CGa$_2$Ti$_6$ (P4/mmm), -1% strain applied along the [001] axis by LAK => density of states N(E) averaged over approximately E$_F$ ± 0.2 eV 0.932 states/eV per atom